Calculated properties

DD-RSH-CAM predicts that RbCdYBr6 (#149) has a calculated bandgap of 6.45 eV.
MS-PBEl predicts that Ge (#136) has a calculated bandgap of 1.04 eV.
HSE06 predicts that MoVSe4 (P-6m2) has a calculated bandgap of 0.30 eV.
r2SCAN gives α-MgSO4 (at 2.5 GPa) a calculated bandgap of 6.82 eV.
HSE06 gives AgAl6 (C2/m) a calculated bandgap of 0.00 eV.
HSE06 predicts that Pr2CuNi3B4 (#21) has a calculated bandgap of 0.00 eV.
GW (G₀W₀@r2SCAN) gives MgCd2SeTe2 (#44) a calculated bandgap of 2.16 eV.
HSE06 predicts that BaRh2GaAs (#107) (+0.5% biaxial strain in the (100) plane) has a calculated bandgap of 0.00 eV.